O1 Pb1 in Pnma, no. 62 by r2SCAN => rigidity modulus 10 GPa, Young's modulus 25 GPa
RbPt3In5Ga in R-3m, (0001) surface by r2SCAN+rVV10 => surface energy σ 0.16 J m-2
Ba39 Bi16 O16 Tc1 in I4/mmm, no. 139 by r2SCANh => calculated band gap 0.95 eV
CrVO4-type InVO<sub>4</sub>, ion: H, by: interstitial, directions: 1 by a learned potential (on structures that it relaxed and DFT didn't) => hydrogen interstitial migration energy along the most favorable pathway (machine-learning potential) 0.24 eV
Li1 Pt1 in R-3m, no. 166, neutral vacant Li site, Li-rich by r2SCAN => energy of formation 1.08 eV
N4 W2 Zr1 in Pbcn, no. 60 by r2SCAN => compression modulus 277 GPa
Cu9 Ga2 Ir1 Ni4 in Cmmm, no. 65 by r2SCAN+rVV10 => rigidity modulus 70 GPa, Young's modulus 188 GPa
NaBiSe2 in I41/amd by r2SCAN+rVV10 => E<sub>f</sub> -0.83 eV per atom
Dy4InGa3O12 in Ia-3 by r2SCAN => rigidity modulus 71 GPa, Young's modulus 185 GPa
Al4 Fe1 Li1 O8 in F-43m, no. 216 by r2SCAN+U => E<sub>f</sub> -2.98 eV per atom
Ca1 Sb3 Y2 in Immm, no. 71 by r2SCAN => volumetric mass density 5.25 g/cm3, energy relative to the most stable decomposition products 71 meV per atom, crystal binding energy relative to isolated atoms 4.22 eV per atom, N(E<sub>F</sub>) 0.47 per eV per atom
Ag1 P2 Rb5 in Immm, no. 71 by r2SCAN => volume per atom 38.9 Å³ per atom
Ca8 Ga1 Ge3 in Pm-3m, no. 221 by PBEsol => E<sub>f</sub> -0.50 eV per atom
Cu2HfI6 in P21/c by DD-r2SCANH with spin-orbit coupling => lowest direct band-to-band transition energy minus band gap in DD-r2SCANH 0.07 eV
Bi1 Ca1 O6 Sb1 in P312, no. 149 by r2SCAN+rVV10 => E<sub>f</sub> -1.82 eV per atom
Ag4 Al2 Cu1 F12 in P-1, no. 2 by r2SCAN+rVV10 => compression modulus 73 GPa
Rb2HgH4 in P21/m by r2SCAN => calculated band gap 3.60 eV
Ac2 O7 Sn2 in Fd-3m, no. 227 by HSE06 => calculated lowest direct bandgap 3.91 eV
Cu1 K3 S2 in R-3c, no. 167 by r2SCAN+rVV10 => rigidity modulus 9 GPa, Young's modulus 25 GPa
Co3 Ir2 Ni1 in Pm, no. 6, (010) slab, slab: large by r2SCAN => r²SCAN adsorption energy of H<sub>2</sub>O -0.45 eV, r²SCAN adsorption energy of NH<sub>3</sub> -1.05 eV, r2SCAN adsorption energy difference (H<sub>2</sub>O minus NH<sub>3</sub>) 0.60 eV
Bi1 O7 Tl1 Y2 in P-1, no. 2 by r2SCAN => rigidity modulus 67 GPa, Young's modulus 174 GPa
Bi1 F1 O2 Zn1 in P4mm, no. 99 by r2SCAN+rVV10 => calculated band gap 1.41 eV
LiBi3SiO7 in P63, N on O's site by the study of a defect (r2SCAN, against HSE06's band edges, with one trapped carrier's self-interaction removed) => acceptor-related emission peak energy 2.50 eV
Al4 Be15 O21 in P31m, no. 157 by r2SCAN => calculated band gap 7.76 eV